intermetallic Pt<sub>6</sub>PdSn (P4/mmm, no. 123), neutral vacancy on the Pt sublattice (V<sub>Pt</sub>) (next to 4 Pd and 8 Pt), 32-atom cell by DFT-PBEsol => N(E) within ~0.4 eV of E<sub>F</sub> 1.037 states/eV per atom
K<sub>3</sub>H<sub>2</sub>F (100) (Immm, no. 71), 3.9 Å film by HISS => calculated E<sub>g</sub>^dir 4.229 eV
MgSnGe<sub>2</sub>O<sub>6</sub> (R3, no. 146) by DFT (LDA) => ΔE<sub>f</sub> -1.94 eV atom⁻¹
In<sub>2</sub>AlP<sub>3</sub> (indium aluminum phosphide) (C222<sub>1</sub>, no. 20), neutral vacancy on the P sublattice (V<sub>P</sub>) (next to 2 Al and 2 In), 24-atom cell, from the pure elements by DFT-HSE06 (remark: doubtful: it includes the strain energy of another functional's geometry) => E<sub>form</sub> 3.56 eV
intermetallic Au<sub>14</sub>AgAl (P4/mmm, no. 123), neutral vacancy on the Au sublattice (V<sub>Au</sub>) (site 3 of 5), 32-atom cell, from the pure elements by DFT-PBEsol => E<sub>form</sub> 0.65 eV
Nb8Ni3Pt (I4mm) by DFT-r2SCAN => ρ 9.646 g cm⁻³, mean NN distance 2.688 angstrom, length of lattice vector a 4.597 angstrom, c 18.16 angstrom, Pt–neighbour distance averaged over the 14 closest atoms 2.874 angstrom, Ni–neighbour distance averaged over the 14 closest atoms 2.862 angstrom
intermetallic CoCu<sub>7</sub> (010) (P2<sub>1</sub>/m, no. 11), 3.7 Å film by HSEsol => calculated band gap E<sub>g</sub> 0.00 eV
Au2Cu3 (R-3m), (0001) surface, 10.7 Å film by r²SCAN+rVV10 (remark: doubtful) => workfunction 4.75 eV